Within HSE06, Ba₃SnS₅ (Pnma) is found to have a calculated bandgap of 3.06 eV.

Within r²SCAN, a (001)-oriented surface of TaAgAl (P2/m) is found to have a vacuum work function of 4.33 eV.

Within PBE0, CaZn(CO₃)₂ (P4̄2₁m) is found to have a calculated direct band gap of 6.45 eV and a calculated density of 3.10 g/cm3. Measurements on CaZn(CO3)2 (minrecordite, R-3) find a density of 3.45 g/cm³ (given as specific gravity).

Within r²SCAN, Lu2Se3 (Ia-3) is found to have a B0 of 60 GPa.